Computed values

## YBiSe (space group #129), (100) slab, film 6.3 angstroms in thickness
HSE06 results
remark: doubtful
density of states within about 0.2 eV of the Fermi level: 0.369 states/eV per atom

## ScHf<sub>2</sub>NiCu<sub>2</sub>Al<sub>3</sub> (space group #38), (010) slab, film 11.1 angstroms in thickness
r2SCAN+rVV10 results
density of states within about 0.2 eV of the Fermi level: 0.637 states/eV per atom

## TiNbVSn (space group #216), (110) slab, film 9.1 angstroms in thickness
r2SCAN results
remark: doubtful
density of states within about 0.2 eV of the Fermi level: 0.577 states/eV per atom
spin polarisation near the Fermi level: -0.92 %
largest spin moment on one atom: 2.412 μB

## BaAuGe (space group #187), (11-20) slab, film 6.7 angstroms in thickness
HSE06 results
density of states within about 0.2 eV of the Fermi level: 0.518 states/eV per atom

## MnFe<sub>4</sub> (space group #166), (0001) slab, film 8.0 angstroms in thickness
PBEsol results
density of states within about 0.2 eV of the Fermi level: 1.248 states/eV per atom
spin polarisation near the Fermi level: 25.52 %
largest spin moment on one atom: 2.651 μB

## Zr<sub>3</sub>PtCu<sub>2</sub>Al<sub>3</sub> (space group #189), (10-10) slab, film 22.7 angstroms in thickness
HSE12s results
density of states within about 0.2 eV of the Fermi level: 0.415 states/eV per atom

## Pd5Se2 (space group C2/c), (001) surface, 13.6 Å film
r2SCAN+SOC results
density of states within about 0.2 eV of the Fermi level: 0.533 states/eV per atom

## LaTi<sub>2</sub>Ga<sub>4</sub>, (100)-oriented film, thickness t ≈ 14 Å (ordered-cell indices), Zn substitution at the outermost Ga sites
PBEsol results
density of states within about 0.2 eV of the Fermi level: 1.171 states/eV per atom

## ZrTiCoPd, (110) film, about 8 Å thick (on the ordered crystal's own axes)
optB88-vdW results
density of states within about 0.2 eV of the Fermi level: 0.882 states/eV per atom

## Hf<sub>2</sub>TiSe<sub>6</sub> (space group #162), nanosheet, 2L
LDA results
density of states within about 0.2 eV of the Fermi level: 0.183 states/eV per atom

## ZrIrGa<sub>2</sub> (space group #63), (001) slab, film 12.8 angstroms in thickness
PBEsol results
remark: doubtful
density of states within about 0.2 eV of the Fermi level: 0.303 states/eV per atom

## Ti2Pd3 (space group Cmcm), (100) surface, 7.0 Å film
HSE06 results
density of states within about 0.2 eV of the Fermi level: 0.703 states/eV per atom

## YScPd<sub>2</sub> (space group #225), (110) slab, film 7.1 angstroms in thickness
PBEsol results
density of states within about 0.2 eV of the Fermi level: 0.673 states/eV per atom

## Nb<sub>7</sub>Rh<sub>6</sub> (space group #166), (10-11) slab, film 13.3 angstroms in thickness
LDA results
density of states within about 0.2 eV of the Fermi level: 1.101 states/eV per atom

## ScAu<sub>2</sub>Si (space group #63), (001) slab, film 10.4 angstroms in thickness
HSE06 results
density of states within about 0.2 eV of the Fermi level: 0.399 states/eV per atom

## AuAg<sub>8</sub> (space group #139), (110) slab, film 6.1 angstroms in thickness
PBEsol results
remark: doubtful: the k-mesh, or the interpolation on it, may be too coarse
density of states within about 0.2 eV of the Fermi level: 0.330 states/eV per atom

## Sc4Ga2O, (100) film, about 8 Å thick (on the ordered crystal's own axes)
r2SCAN results
density of states within about 0.2 eV of the Fermi level: 0.696 states/eV per atom

## BaAu<sub>2</sub>InSn (space group #129), (110) slab, film 9.8 angstroms in thickness
PBEsol results
density of states within about 0.2 eV of the Fermi level: 0.494 states/eV per atom

## TiNb, (110) film, about 14 Å thick, with Zn for the outermost Nb
r2SCAN results
density of states within about 0.2 eV of the Fermi level: 1.457 states/eV per atom

## Nb<sub>4</sub>Ru (space group #12), (110) slab, film 12.7 angstroms in thickness
WC results
density of states within about 0.2 eV of the Fermi level: 1.049 states/eV per atom

## Co<sub>3</sub>Ag<sub>3</sub>Cu (space group #160), (11-20) slab, film 4.0 angstroms in thickness
r2SCAN results
density of states within about 0.2 eV of the Fermi level: 0.411 states/eV per atom
largest spin moment on one atom: 2.095 μB

## Co<sub>2</sub>Pt<sub>3</sub>Cu (space group #123), (101) slab, film 7.8 angstroms in thickness
r2SCAN results
density of states within about 0.2 eV of the Fermi level: 0.754 states/eV per atom
spin polarisation near the Fermi level: -45.82 %
largest spin moment on one atom: 2.243 μB

## MgRuIn<sub>2</sub> (space group #63)
HSE06 results
density of states within about 0.2 eV of the Fermi level: 0.208 states/eV per atom

## Sc<sub>2</sub>ZrIn, (100)-oriented film, thickness ≈ 13 Å, indexed as {110} in the underlying tetragonal cell, Er substituted for the outermost Sc
PBEsol results
density of states within about 0.2 eV of the Fermi level: 2.172 states/eV per atom
spin polarisation near the Fermi level: -43.86 %